{"formula": "GaInPSb", "sg": "#6", "xc": "MACE-MPA-0 (machine-learned potential)", "energy relative to the composition-weighted average of In2PSb and Ga2PSb in their R3m forms [meV per atom]": 11.31}